With r²SCAN with independent particles and HSEsol's gap, we obtain for monoclinic ordered Hg0.5Zn0.5As2 (space group Pc, #7) (gap: own, wavelength: 1064, thickness: 500) a spread of the absorption onset energy E_onset between polarisations of 0.35 eV, an optical absorption coefficient α at 1064 nm of 0.00 per μm, a photovoltaic efficiency limit for an absorber thickness of 500 nm of 29.4 % and an independent-particle electronic dielectric constant of 11.70.